Relaxed structures from a DFT study of K on In's site in In3AlAs4 (P-43m)

They can include metastable forms and reference structures, such as a clean host or a free molecule. Learned potentials proposed many of the starting structures, and made any amorphous part.

A periodic cell (Al6As24In17K, charge -2), relaxed in r2SCAN+rVV10:
48
Lattice="-5.9727 -5.9727 5.9727 -5.9727 5.9727 5.9727 -5.9727 0 -11.9455" pbc="T T T"
In -8.933 -0.064 -8.918
As -10.531 -1.458 -7.382
As -7.449 1.219 -7.264
In -8.927 2.905 -5.999
In -8.997 -3.066 -5.945
Al -6.05 -0.117 -5.879
As -10.507 -4.709 -4.652
As -10.531 1.44 -4.538
As -4.556 1.386 -4.541
As -7.461 -1.519 -4.437
In -2.987 -0.016 -2.989
In -11.946 2.981 -2.98
In -6.014 -2.974 -2.853
K -11.966 -2.872 -2.937
In -8.962 0.038 -2.942
As -4.534 -1.417 -1.383
As -13.364 1.436 -1.43
As -7.346 1.468 -1.428
As -10.528 4.529 -1.405
As -10.384 -1.198 -1.201
In -8.982 -2.949 0.038
Al -5.954 0.021 0.023
In -8.972 2.961 -0.009
Al -11.913 0.087 0.087
As -13.359 -1.456 1.404
As -4.46 1.409 1.405
As -7.408 4.555 1.384
As -7.382 -1.417 1.464
As -10.541 1.528 1.535
In -14.963 -0.05 2.927
In -5.921 3.005 2.856
In -11.92 -2.972 2.954
In -5.988 -2.981 3.017
In -8.954 0.033 2.983
As -7.372 1.531 4.432
As -7.387 -4.591 4.534
As -10.526 -1.409 4.509
As -13.453 1.404 4.563
In -8.925 -2.948 5.927
Al -11.963 0.018 5.949
Al -5.998 0.089 5.88
Al -5.888 5.869 5.883
In -8.939 2.962 5.976
As -7.496 -1.224 7.177
As -10.559 1.461 7.394
As -7.38 4.525 7.373
In -8.936 0.03 8.897
As -10.445 -1.506 10.412

A periodic cell (Al6As24In17K, atomic moments summing to 1.1 μB), relaxed in r2SCAN+rVV10:
48
Lattice="-5.9727 -5.9727 5.9727 -5.9727 5.9727 5.9727 -5.9727 0 -11.9455" pbc="T T T"
In -8.849 -0.027 -8.887
As -7.228 1.436 -7.492
As -10.455 -1.475 -7.385
As -10.465 4.451 -7.373
Al -6.05 -0.072 -5.993
In -8.886 2.786 -6.026
Al -11.88 5.914 -5.951
In -9.037 -3.182 -5.923
As -7.452 -1.532 -4.562
As -10.705 -4.516 -4.452
As -4.611 1.337 -4.51
As -10.532 1.358 -4.511
In -8.838 0.027 -2.992
In -2.986 -0.048 -2.989
In -11.943 2.975 -2.987
In -5.999 -2.929 -2.909
K -11.941 -2.118 -2.942
As -13.353 1.363 -1.457
As -4.523 -1.435 -1.379
As -7.311 1.469 -1.429
As -10.513 4.498 -1.414
As -10.063 -1.07 -0.91
Al -5.964 -0.019 0.029
In -8.96 2.935 -0.016
In -8.919 -3.207 0.067
Al -11.977 0.066 0.147
As -13.438 -1.469 1.4
As -7.427 -1.46 1.424
As -7.417 4.532 1.385
As -4.53 1.349 1.497
As -10.528 1.498 1.526
In -11.929 -2.93 2.941
In -15.048 -0.016 2.902
In -5.934 3.043 2.916
In -5.981 -2.942 3.013
In -8.95 -0.002 2.984
As -7.34 -4.627 4.503
As -10.491 -1.45 4.533
As -13.384 1.345 4.471
As -7.375 1.487 4.454
Al -5.931 0.048 5.839
In -9.012 -3.195 5.887
Al -11.955 -0.026 5.943
In -8.951 2.929 5.979
As -7.816 -1.109 6.917
As -10.589 1.451 7.394
As -7.401 4.491 7.381
In -9.063 0.018 8.967

A periodic cell (Al6As24In17K, charge -1, atomic moments summing to 0.5 μB), relaxed in r2SCAN+rVV10 with forces of up to 0.12 eV/Å left:
48
Lattice="-5.9727 -5.9727 5.9727 -5.9727 5.9727 5.9727 -5.9727 0 -11.9455" pbc="T T T"
In -8.928 -0.043 -8.961
As -7.359 1.338 -7.456
In -8.955 2.821 -6.056
In -9.083 -3.151 -5.964
Al -6.102 -0.096 -5.983
As -10.725 -4.55 -4.523
As -7.483 -1.554 -4.535
As -10.577 1.381 -4.547
As -4.633 1.359 -4.55
In -3.011 -0.031 -3.018
In -8.864 0.086 -3.039
In -11.967 2.973 -2.985
In -6.023 -2.935 -2.873
K -11.626 -2.445 -2.551
As -16.432 -1.475 -1.476
As -13.403 1.382 -1.473
As -7.324 1.502 -1.452
As -4.541 -1.415 -1.387
As -10.538 4.522 -1.433
As -9.955 -0.871 -0.807
Al -5.97 0.018 0.015
In -8.975 2.974 -0.03
In -8.922 -3.124 0.083
Al -12.005 0.135 0.137
As -13.429 -1.469 1.361
As -4.517 1.414 1.418
As -7.416 4.534 1.388
As -7.378 -1.448 1.451
As -10.536 1.54 1.533
In -15.065 -0.019 2.846
In -11.922 -2.907 2.931
In -5.934 3.017 2.922
In -5.952 -3.013 3.01
In -8.937 0.024 2.975
As -7.413 -4.604 4.495
As -4.534 -1.454 4.534
As -10.508 -1.406 4.504
As -13.445 1.355 4.478
As -7.377 1.484 4.468
In -8.964 -3.011 5.906
Al -11.976 -0.01 5.93
Al -6.051 -0.025 5.899
Al -5.942 5.906 5.919
In -8.968 2.933 5.963
As -7.407 -1.479 7.254
As -10.554 1.405 7.376
As -7.409 4.494 7.355
In -8.924 -0.088 8.82

A periodic cell (Al6As24In17K, atomic moments summing to 1.1 μB), relaxed in r2SCAN+rVV10:
48
Lattice="-5.9727 -5.9727 5.9727 -5.9727 5.9727 5.9727 -5.9727 0 -11.9455" pbc="T T T"
As -7.874 0.906 -7.018
In -9.102 -3.083 -5.927
Al -5.974 -0.17 -5.889
In -9.106 2.98 -5.903
As -13.198 -1.512 -4.556
As -4.586 1.427 -4.579
As -10.729 -4.468 -4.454
As -7.425 -1.591 -4.497
As -10.647 1.428 -4.489
In -8.885 0.07 -3.122
In -2.978 -0.003 -3.048
In -12.016 3.001 -2.894
In -5.968 -2.998 -2.849
K -12.09 -2.951 -2.114
As -7.364 1.466 -1.475
As -10.487 4.553 -1.456
As -4.508 -1.39 -1.422
As -13.46 1.416 -1.42
As -10.118 -0.995 -1.073
In -8.873 -3.04 0.035
Al -17.838 0.016 -0.042
Al -5.955 0.032 -0.025
In -8.943 2.989 -0.034
Al -11.979 0.14 0.074
As -13.361 -1.457 1.375
As -7.33 -1.432 1.436
As -4.527 1.498 1.356
As -7.382 4.532 1.398
As -10.504 1.518 1.483
In -3.026 -0.079 2.781
In -15.013 0.032 2.822
In -8.925 0.012 2.935
In -5.933 -3.027 2.992
In -11.902 -2.935 2.984
In -5.938 3.01 2.968
As -7.4 -4.575 4.502
As -10.46 -1.404 4.517
As -4.523 -1.42 4.513
As -13.414 1.342 4.508
As -7.382 1.453 4.475
In -8.852 -2.924 5.948
Al -11.931 -0.016 5.945
Al -6.025 -0.01 5.919
In -8.939 2.964 5.934
As -7.337 4.504 7.326
As -10.501 1.421 7.36
In -8.851 -0.054 8.788
As -10.448 -1.403 10.435

A periodic cell (Al6As24In17K, atomic moments summing to 1.1 μB), relaxed in r2SCAN+rVV10:
48
Lattice="-5.9727 -5.9727 5.9727 -5.9727 5.9727 5.9727 -5.9727 0 -11.9455" pbc="T T T"
In -8.916 0.05 -8.909
As -7.265 1.484 -7.518
In -8.928 -2.988 -6.122
In -8.902 2.892 -6.089
Al -6.117 -0.001 -5.99
As -10.231 -5.006 -5.006
As -10.514 1.43 -4.608
As -13.247 -1.518 -4.49
As -7.476 -1.478 -4.512
As -4.605 1.378 -4.541
In -11.904 2.997 -3.055
K -10.983 -2.967 -3.011
In -3.016 -0.014 -2.993
In -8.914 0.135 -3.012
In -6.005 -2.941 -2.91
As -13.349 1.419 -1.535
As -4.558 -1.412 -1.393
As -7.36 1.496 -1.406
As -10.579 4.531 -1.398
As -10.199 -0.98 -0.978
Al -5.979 0.012 0.024
In -8.994 2.989 0.012
In -8.939 -3.021 0.136
Al -12.063 0.129 0.123
As -13.366 -1.513 1.416
As -1.486 -1.455 1.426
As -4.507 1.413 1.407
As -7.428 4.539 1.426
As -7.37 -1.421 1.497
As -10.545 1.495 1.516
In -5.959 2.953 2.914
In -11.869 -2.957 3.007
In -5.931 -3.013 3.012
In -14.927 -0.144 2.998
In -8.958 0.024 3.016
As -7.45 -4.535 4.514
As -4.564 -1.395 4.535
As -13.452 1.433 4.528
As -7.396 1.467 4.527
As -4.519 4.484 4.468
As -10.503 -1.398 4.577
Al -6.104 5.82 5.818
In -8.908 -2.93 6.026
Al -11.996 0.003 5.967
Al -6.062 -0.021 5.983
In -8.993 2.95 5.976
As -10.538 1.395 7.396
In -8.913 -0.085 8.855

A periodic cell (Al6As24In17K, charge -1, atomic moments summing to 0.5 μB), relaxed in r2SCAN+rVV10:
48
Lattice="-5.9727 -5.9727 5.9727 -5.9727 5.9727 5.9727 -5.9727 0 -11.9455" pbc="T T T"
In -8.834 -0.053 -8.839
As -10.479 -1.484 -7.363
As -7.229 1.331 -7.358
As -10.427 4.434 -7.415
In -8.848 2.816 -5.982
In -8.987 -3.142 -5.894
Al -5.994 -0.122 -5.884
As -13.347 4.509 -4.557
As -10.591 -4.593 -4.473
As -7.458 -1.511 -4.476
As -10.488 1.387 -4.5
As -4.532 1.364 -4.509
K -12.487 -2.559 -3.336
In -2.959 -0.029 -2.963
In -11.93 2.969 -2.984
In -6.007 2.956 -3.037
In -6.005 -2.99 -2.916
In -8.989 -0.088 -2.867
As -10.552 -1.485 -1.359
As -4.528 -1.443 -1.4
As -13.331 1.392 -1.423
As -7.359 1.399 -1.416
As -10.501 4.488 -1.392
In -8.997 -3.004 0.011
Al -17.788 -0.078 0.014
Al -11.869 -0.033 0.044
Al -5.939 -0.014 0.036
In -8.943 2.925 -0.003
As -13.393 -1.45 1.417
As -7.428 -1.42 1.432
As -7.403 4.547 1.389
As -4.463 1.359 1.486
As -10.538 1.47 1.483
In -5.914 3.035 2.879
In -6.02 -2.921 3.013
In -14.976 -0.036 2.964
In -8.971 0.018 2.976
As -7.373 1.518 4.436
As -10.562 -1.441 4.485
As -7.325 -4.605 4.55
As -13.415 1.398 4.552
Al -5.892 0.116 5.845
In -9.028 -3.095 5.853
Al -11.959 0.008 5.951
In -8.94 2.965 5.98
As -7.942 -0.862 6.777
As -10.601 1.5 7.401
In -9.056 0.109 8.994

A periodic cell (Al6As24In17K, charge -2), relaxed in r2SCAN+rVV10 with forces of up to 0.12 eV/Å left:
48
Lattice="-5.9727 -5.9727 5.9727 -5.9727 5.9727 5.9727 -5.9727 0 -11.9455" pbc="T T T"
In -8.923 -0.041 -8.959
As -7.328 1.349 -7.479
As -10.468 -1.455 -7.382
In -8.905 2.838 -6.061
Al -6.084 -0.091 -5.987
Al -11.885 5.9 -6.02
In -9.038 -3.157 -5.943
As -10.555 1.417 -4.581
As -4.601 1.365 -4.571
As -10.697 -4.562 -4.514
As -7.468 -1.527 -4.526
In -2.998 -0.024 -3.026
In -8.928 0.057 -3.038
In -11.941 2.977 -2.983
In -6.015 -2.905 -2.856
K -11.481 -2.452 -2.475
As -16.401 -1.465 -1.481
As -13.383 1.389 -1.474
As -7.312 1.505 -1.497
As -4.527 -1.389 -1.367
As -10.506 4.519 -1.424
As -9.79 -0.722 -0.706
In -8.932 -3.066 0.04
Al -5.994 0.03 0.02
In -8.96 2.93 -0.023
Al -11.941 0.094 0.075
As -13.382 -1.461 1.358
As -4.508 1.42 1.416
As -7.402 4.529 1.383
As -7.333 -1.492 1.478
As -10.568 1.56 1.553
In -15.02 -0.034 2.85
In -11.876 -2.906 2.941
In -8.923 0.031 2.923
In -5.915 3.022 2.932
In -5.91 -3.009 3.038
As -7.387 -4.611 4.504
As -10.453 -1.394 4.513
As -13.427 1.361 4.487
As -7.367 1.474 4.461
In -8.913 -2.999 5.932
Al -11.953 -0.012 5.925
Al -6.03 -0.019 5.908
In -8.955 2.933 5.956
As -7.329 -1.5 7.307
As -10.531 1.399 7.383
As -7.394 4.493 7.358
In -8.884 -0.084 8.814

A periodic cell (Al12As48In35K, charge -2), relaxed in r2SCAN+rVV10:
96
Lattice="5.9727 11.9455 5.9727 5.9727 5.9727 -11.9455 -5.9727 11.9455 -5.9727" pbc="T T T"
As 1.271 19.372 -16.459
In 2.964 11.959 -14.911
In -0.009 14.961 -14.915
As 1.421 16.512 -13.356
As 4.498 19.314 -13.395
As 2.127 23.191 -12.636
Al 5.88 11.929 -11.959
In 3.048 8.983 -11.886
Al -0.001 11.957 -11.933
In 2.961 14.934 -11.946
Al -0.095 17.887 -11.939
Al 5.938 17.923 -11.934
In 3.034 20.877 -11.869
Al 5.945 23.908 -11.929
As 4.624 10.476 -10.507
As 1.416 13.383 -10.498
As 7.355 13.356 -10.532
As -1.44 16.451 -10.456
As 4.532 16.478 -10.501
As 1.388 19.321 -10.52
As 7.371 19.335 -10.489
As 7.387 25.334 -10.506
As 4.617 22.435 -10.429
In 3.027 11.89 -9.047
In -2.95 11.969 -8.962
In 2.973 17.926 -8.957
In 2.984 23.914 -8.98
In 3.016 5.987 -8.916
In 0.027 8.961 -8.942
In 0.008 14.922 -8.921
In 5.964 14.916 -8.931
In 8.952 17.908 -8.949
In 6.026 20.912 -8.872
K 6.466 9.45 -8.413
As 4.591 7.368 -7.421
As 1.479 10.507 -7.395
As 4.517 13.349 -7.396
As -1.404 13.368 -7.377
As 1.432 16.498 -7.379
As 7.396 16.479 -7.38
As 4.548 19.332 -7.384
As 10.506 19.324 -7.391
As 1.425 22.477 -7.402
As 4.537 25.327 -7.39
As 7.435 22.468 -7.336
In 2.976 2.988 -5.952
In 3.019 8.853 -6.007
In -2.983 8.966 -5.963
Al -5.932 11.932 -5.975
Al 0.025 11.92 -5.98
In 2.983 14.921 -5.961
Al -0.029 17.902 -5.966
In 2.984 20.904 -5.979
Al -0.017 6.002 -5.91
Al 5.972 12.05 -5.856
In -3.071 14.817 -5.94
In 8.96 14.904 -5.947
Al 5.975 17.913 -5.941
As 4.518 10.511 -4.557
As -1.474 16.454 -4.571
As 10.51 16.494 -4.552
As 1.412 19.348 -4.562
As 1.408 7.426 -4.493
As -1.424 10.532 -4.544
As 1.41 13.379 -4.525
As 4.519 16.503 -4.519
As 7.419 19.34 -4.533
As 4.553 22.452 -4.543
As 7.343 13.514 -4.398
In -3.078 11.975 -3.081
In -0.014 2.986 -2.955
In 2.96 5.955 -2.966
In -0.013 9.001 -2.97
In 5.964 8.973 -2.99
In 2.977 11.941 -2.983
In -0.038 14.941 -2.967
In 2.96 17.94 -2.975
In 0.057 20.962 -3.002
In 5.933 15.04 -2.856
As -1.36 19.428 -1.461
As 1.417 4.538 -1.397
As -1.444 7.442 -1.448
As 4.534 7.402 -1.428
As 1.421 10.535 -1.398
As 4.509 13.383 -1.4
As 1.404 16.499 -1.412
As 4.543 19.349 -1.418
As 1.475 22.481 -1.446
As 7.399 16.553 -1.348
In 2.965 8.942 0.014
Al 5.961 11.953 0.004
In 2.948 14.93 0.033
As 4.536 10.517 1.42
As 7.387 13.373 1.444
As 4.52 16.488 1.453
In 3.028 6.034 2.966

A periodic cell (Al12As48In35K, atomic moments summing to 1.1 μB), relaxed in r2SCAN+rVV10:
96
Lattice="5.9727 11.9455 5.9727 5.9727 5.9727 -11.9455 -5.9727 11.9455 -5.9727" pbc="T T T"
As 1.261 19.402 -16.426
In 2.876 17.942 -15.015
As 1.418 16.483 -13.374
In 2.975 14.929 -11.966
Al -0.063 17.892 -11.968
In 3.058 20.745 -11.863
As 4.122 10.862 -10.976
As 7.381 13.313 -10.509
As 1.377 13.41 -10.53
As -1.455 16.469 -10.51
As 4.539 16.459 -10.514
As 1.398 19.274 -10.49
As 7.381 19.317 -10.522
As 4.558 22.447 -10.501
In -2.965 11.934 -8.966
In 5.97 14.905 -8.959
In 0.004 20.887 -8.953
In 5.968 20.877 -8.957
In 5.971 26.872 -8.961
In 3.088 5.996 -8.88
K 5.971 9.791 -8.943
In 2.872 11.976 -8.933
In -0.036 14.952 -8.945
In 2.988 17.881 -8.938
In 2.989 23.876 -8.944
As 4.709 7.446 -7.471
As 1.451 10.439 -7.369
As 4.562 13.313 -7.406
As -1.408 13.353 -7.408
As 1.437 16.45 -7.38
As 7.398 16.462 -7.404
As 4.554 19.314 -7.392
As 1.428 22.441 -7.394
As 7.383 22.447 -7.421
As 4.548 25.306 -7.399
As 7.832 10.874 -6.931
In 8.882 20.75 -6.059
Al 0.001 5.969 -5.953
In 3.061 8.811 -6.013
Al -5.912 11.925 -5.955
Al 0.007 11.91 -5.992
In 2.987 14.872 -5.962
In 8.968 14.937 -5.954
Al -0.01 17.872 -5.971
Al 5.974 17.879 -5.959
In 2.985 20.872 -5.976
Al 5.962 23.868 -5.973
In 2.974 26.851 -5.968
In -3.053 14.781 -5.937
Al 5.962 12.012 -5.818
As -1.463 10.541 -4.573
As -1.451 16.416 -4.578
As 1.416 19.316 -4.556
As 4.547 22.432 -4.551
As 1.413 7.406 -4.53
As 4.525 10.473 -4.542
As 1.419 13.331 -4.535
As 7.408 13.447 -4.452
As 4.528 16.459 -4.547
As 10.527 16.488 -4.547
As 7.407 19.27 -4.501
In 2.961 5.951 -2.99
In -0.003 9.025 -3.043
In 2.992 11.918 -2.976
In -0.01 14.906 -2.985
In 2.977 17.901 -2.992
In -2.871 17.955 -3.01
In 0.038 20.922 -3.011
In 5.979 20.881 -2.993
In 5.963 14.992 -2.913
As -1.437 7.464 -1.512
As -1.438 13.294 -1.475
As 1.444 4.493 -1.425
As 4.547 7.358 -1.439
As 1.438 10.487 -1.415
As 4.543 13.363 -1.423
As 1.422 16.464 -1.433
As 7.426 16.52 -1.396
As 4.548 19.319 -1.436
As -1.374 19.392 -1.416
As 1.453 22.448 -1.445
Al 0.013 6.03 -0.146
In 2.987 8.9 -0.005
Al -0.008 11.907 -0.007
Al 5.968 11.927 -0.001
In 2.972 14.904 0.005
Al 0.011 17.898 -0.001
In 2.991 20.88 -0.015
As 4.534 10.485 1.406
As 7.394 13.348 1.433
As 4.536 16.469 1.42
As 1.424 19.335 1.425
In 2.979 11.91 2.966
In 5.96 14.918 2.98
In 2.982 17.904 2.971
As 4.567 13.305 4.517

A periodic cell (Al12As48In35K, charge -1, atomic moments summing to 0.5 μB), relaxed in r2SCAN+rVV10:
96
Lattice="5.9727 11.9455 5.9727 5.9727 5.9727 -11.9455 -5.9727 11.9455 -5.9727" pbc="T T T"
As 1.29 19.312 -16.539
In 2.876 17.926 -15.038
In -0.02 14.951 -14.923
As 4.512 13.411 -13.391
As 1.398 16.511 -13.362
As 4.48 19.317 -13.416
Al 5.856 11.919 -11.962
In 2.94 14.934 -11.953
In 3.03 8.975 -11.899
Al -0.009 11.945 -11.933
Al -0.12 17.885 -11.947
Al 5.923 17.917 -11.949
Al 5.973 23.899 -11.935
In 3.074 20.852 -11.819
As 4.595 10.476 -10.508
As 1.404 13.38 -10.504
As 7.338 13.358 -10.531
As -1.455 16.455 -10.455
As 4.515 16.478 -10.513
As 1.372 19.328 -10.523
As 7.353 19.34 -10.514
As 7.387 25.332 -10.508
As 4.597 22.479 -10.432
In 3.001 11.885 -9.048
In -2.971 11.954 -8.965
In 2.959 17.919 -8.962
In 8.933 17.916 -8.966
In 2.999 5.991 -8.921
In 0.012 8.951 -8.948
In -0.009 14.913 -8.932
In 5.949 14.925 -8.941
In 6.004 20.898 -8.887
In 2.976 23.912 -8.922
In 8.933 23.896 -8.944
K 6.469 9.313 -8.523
As 4.552 7.368 -7.404
As 1.454 10.507 -7.401
As 4.513 13.344 -7.409
As -1.42 13.362 -7.39
As 1.418 16.483 -7.39
As 7.38 16.486 -7.395
As 4.529 19.328 -7.39
As 10.488 19.32 -7.407
As 1.411 22.461 -7.389
As 7.414 22.462 -7.356
As 4.536 25.334 -7.376
As 7.93 11.101 -6.815
In 2.986 8.865 -6.008
Al 0.002 11.916 -5.987
In -3.085 14.825 -5.975
In 2.975 14.913 -5.97
In 8.951 14.952 -5.951
Al -0.043 17.889 -5.98
In 2.975 20.894 -5.969
In 2.963 2.991 -5.946
Al -0.027 5.985 -5.93
Al 5.966 17.913 -5.948
Al 5.923 12.086 -5.814
As 4.51 10.5 -4.554
As -1.488 16.44 -4.574
As 1.4 19.318 -4.569
As 1.387 7.419 -4.507
As -1.437 10.522 -4.55
As 1.402 13.368 -4.541
As 4.521 16.485 -4.534
As 10.505 16.5 -4.547
As 7.405 19.338 -4.54
As 4.541 22.447 -4.543
As 7.385 13.488 -4.418
In 2.937 5.961 -2.978
In -0.034 8.986 -2.979
In 5.953 8.967 -2.981
In 2.964 11.937 -2.988
In -0.037 14.927 -2.986
In 2.961 17.921 -2.985
In 0.031 20.928 -3.029
In 5.925 15.01 -2.878
As 1.45 22.439 -1.472
As 1.394 4.543 -1.411
As 4.516 7.395 -1.433
As 1.402 10.527 -1.415
As 4.507 13.365 -1.409
As 1.399 16.484 -1.428
As 7.389 16.53 -1.372
As 4.532 19.337 -1.428
As -1.379 19.417 -1.419
In 2.949 8.942 0.001
Al 5.951 11.943 0.011
In 2.949 14.926 0.018
In 2.984 20.903 -0.002
Al 0.018 23.844 -0.049
As 4.514 10.508 1.417
As 7.377 13.367 1.441
As 4.51 16.483 1.442
In 3.065 6.085 2.93
In 5.945 14.926 3.006

A periodic cell (Al6As24In17K, charge -2), relaxed in r2SCAN+rVV10 with forces of up to 0.17 eV/Å left:
48
Lattice="-5.9727 -5.9727 5.9727 -5.9727 5.9727 5.9727 -5.9727 0 -11.9455" pbc="T T T"
In -8.949 0.054 -8.804
As -7.376 1.448 -7.296
In -8.955 -2.9 -5.982
In -8.934 3.007 -5.963
Al -6.096 0.009 -5.859
As -13.394 -1.27 -4.504
As -4.538 1.41 -4.504
As -10.519 1.472 -4.547
As -7.491 -1.404 -4.399
K -11.705 -3.515 -3.597
In -5.984 2.935 -2.962
In -11.92 3.04 -3.024
In -6.044 -2.988 -2.921
In -2.995 0.024 -2.912
In -14.943 0.066 -2.946
In -9.124 -0.003 -2.844
As -10.751 -1.473 -1.458
As -13.339 1.535 -1.456
As -4.6 -1.407 -1.393
As -7.457 1.447 -1.38
As -10.591 4.596 -1.355
As -7.485 -4.472 -1.319
In -9.114 -2.844 0.013
Al -11.981 0.024 0.017
Al -6.018 0.023 0.041
In -9.022 3.021 0.038
As -15.81 0.764 0.783
As -4.489 1.398 1.409
As -13.355 -1.449 1.514
As -7.467 -1.386 1.48
As -1.461 -1.356 1.459
As -10.579 1.469 1.484
As -7.443 4.572 1.454
In -5.979 2.932 2.879
In -6.037 -2.944 3.031
In -9.038 0.032 3.047
In -14.927 -0.012 3.092
As -4.568 4.446 4.432
As -7.463 1.531 4.51
As -7.435 -4.497 4.619
As -10.606 -1.412 4.582
As -4.64 -1.371 4.595
Al -5.956 5.882 5.881
Al -11.999 0.055 6.021
Al -6.091 0.112 5.992
In -8.998 3.04 6.026
In -8.954 -2.832 6.055
As -10.572 1.49 7.457

A periodic cell (Al12As48In35K, atomic moments summing to 1.1 μB), relaxed in r2SCAN+rVV10:
96
Lattice="5.9727 11.9455 5.9727 5.9727 5.9727 -11.9455 -5.9727 11.9455 -5.9727" pbc="T T T"
As 1.235 19.415 -16.4
As 4.492 13.37 -13.364
As 1.427 16.489 -13.393
Al 5.943 17.912 -11.952
In 3.075 9.021 -11.912
Al 5.892 11.911 -11.947
In 2.941 14.921 -11.937
Al -0.015 17.757 -11.856
In 3.076 20.862 -11.888
As 7.349 13.381 -10.555
As 4.687 10.435 -10.457
As 1.395 13.365 -10.496
As 4.526 16.472 -10.525
As 1.384 19.341 -10.549
As 7.369 19.334 -10.516
As 4.586 22.468 -10.464
As 7.387 25.327 -10.52
As -1.463 16.387 -10.426
In 3.045 11.893 -9.084
In 2.967 17.909 -8.984
In 8.949 17.919 -8.965
In 8.932 23.886 -8.965
In -0.018 14.855 -8.875
In 5.958 14.926 -8.948
In 6 20.891 -8.909
In 2.974 23.889 -8.949
In 5.951 26.87 -8.949
K 5.906 8.968 -8.094
As 1.434 10.543 -7.448
As 4.509 13.358 -7.42
As 1.419 16.488 -7.41
As 7.387 16.49 -7.406
As 4.516 19.332 -7.41
As 10.502 19.327 -7.401
As 1.408 22.45 -7.409
As 7.413 22.458 -7.371
As 4.532 25.309 -7.392
As -1.48 13.342 -7.346
As 4.083 6.917 -7.017
As 7.809 10.961 -7.033
Al -0.012 11.919 -5.976
Al -5.93 11.968 -5.972
In 2.971 14.925 -5.981
In 8.952 14.93 -5.99
Al -0.023 17.895 -5.984
Al 5.956 17.917 -5.981
In 2.966 20.892 -5.976
Al 5.964 23.88 -5.965
In 2.839 8.969 -5.905
Al 5.945 12.074 -5.885
In -3.118 14.843 -5.916
As 4.538 10.498 -4.579
As 1.403 13.373 -4.555
As -1.454 16.435 -4.594
As 4.526 16.489 -4.551
As 10.534 16.47 -4.583
As 1.4 19.332 -4.558
As 7.387 19.386 -4.598
As 4.531 22.446 -4.551
As 1.344 7.381 -4.464
As -1.44 10.508 -4.543
As 7.397 13.452 -4.466
In -3.077 11.983 -3.107
In 8.853 17.821 -3.117
In 2.954 5.941 -2.962
In 5.946 8.945 -2.983
In 2.954 11.93 -3.015
In -0.026 14.928 -2.981
In 2.964 17.918 -2.998
In 0.019 20.929 -3.001
In 5.964 20.894 -2.984
In 2.985 23.886 -2.996
In -0.073 8.972 -2.935
In 5.899 14.952 -2.931
As -1.465 13.329 -1.474
As 1.398 4.53 -1.412
As 4.518 7.389 -1.43
As 1.408 10.521 -1.43
As 4.496 13.339 -1.425
As 1.413 16.482 -1.434
As 7.356 16.475 -1.398
As 4.527 19.338 -1.435
As -1.402 19.374 -1.442
As 1.433 22.462 -1.439
In 2.961 8.958 -0.008
Al 5.951 11.929 -0.004
In 2.957 14.917 0.005
In 8.93 14.902 0.006
Al 0 17.919 -0.003
Al 5.933 17.918 0.017
In 2.979 20.905 -0.008
As 4.525 10.507 1.42
As 7.37 13.354 1.429
As 4.518 16.471 1.431
In 3.056 6.058 2.863
In 5.953 14.918 2.998

A periodic cell (Al12As48In35K, atomic moments summing to 1.1 μB), relaxed in r2SCAN+rVV10:
96
Lattice="5.9727 11.9455 5.9727 5.9727 5.9727 -11.9455 -5.9727 11.9455 -5.9727" pbc="T T T"
As 1.372 16.47 -13.372
As 4.468 19.352 -13.412
In 2.964 14.909 -11.982
Al -0.116 17.928 -11.99
Al 5.906 17.913 -11.967
In 3.045 8.997 -11.879
Al 5.859 11.905 -11.94
In 3.014 20.875 -11.823
As 7.335 13.374 -10.556
As 1.447 13.327 -10.549
As -1.435 16.452 -10.518
As 4.498 16.477 -10.534
As 1.364 19.317 -10.525
As 7.347 19.337 -10.55
As 4.579 22.472 -10.461
As 4.679 10.409 -10.445
K 6.924 8.941 -8.958
In 3.036 11.851 -9.049
In 0.033 14.898 -9.02
In 5.933 14.927 -8.966
In 2.949 17.911 -8.97
In 8.911 17.911 -8.996
In 8.943 23.877 -8.967
In 5.95 26.863 -8.993
In 3.028 6.043 -8.915
In 5.997 20.887 -8.918
In 2.961 23.899 -8.948
As 4.665 7.476 -7.507
As -1.389 13.329 -7.479
As 1.448 10.494 -7.434
As 4.485 13.366 -7.43
As 1.387 16.474 -7.422
As 7.368 16.484 -7.422
As 4.526 19.323 -7.413
As 10.462 19.336 -7.437
As 1.399 22.449 -7.415
As 7.425 22.443 -7.382
As 4.534 25.317 -7.407
As 7.705 10.959 -6.96
In 3.03 8.882 -6.072
In -2.963 14.933 -6.137
Al 0.014 11.911 -6.013
In 2.953 14.93 -5.995
In 8.914 14.939 -5.973
Al -0.063 17.887 -6.012
Al 5.965 17.915 -5.971
In 2.965 20.886 -6
Al 5.966 23.872 -5.997
Al 5.855 12.073 -5.846
As -4.249 12.92 -5.013
As 1.443 7.39 -4.583
As -1.397 10.449 -4.599
As 4.478 10.501 -4.554
As 1.394 13.369 -4.567
As -1.505 16.464 -4.556
As 4.52 16.482 -4.563
As 1.401 19.291 -4.607
As 7.414 19.333 -4.562
As 4.54 22.431 -4.578
As 7.369 13.445 -4.467
As 10.472 16.481 -4.55
In -0.01 20.868 -3.086
In 2.961 5.944 -3.018
In 0.027 8.921 -3.016
In 5.935 8.963 -3.004
In -2.965 11.798 -2.996
In 2.944 11.943 -2.997
In -0.033 14.922 -3.011
In 2.961 17.905 -3.011
In 5.981 20.884 -3.009
In 2.982 23.873 -3.047
In 5.938 15 -2.928
As 1.367 4.551 -1.458
As -1.438 7.407 -1.471
As 4.497 7.392 -1.456
As 1.396 16.476 -1.452
As 4.538 19.319 -1.462
As 1.436 22.381 -1.535
As 1.378 10.525 -1.442
As 4.509 13.373 -1.443
As 7.412 16.527 -1.421
As -1.41 19.395 -1.425
In 2.938 8.954 -0.03
Al 5.937 11.934 -0.026
In 2.954 14.922 -0.01
In 8.939 14.929 -0.014
Al -0.013 17.907 -0.015
Al 5.959 17.912 0.001
In 2.974 20.862 -0.041
As 4.502 10.507 1.394
As 7.376 13.356 1.394
As 4.52 16.476 1.412
As 1.416 19.33 1.41
In 3 6.092 2.948
In 5.947 14.901 2.959
Al 5.866 11.79 5.804
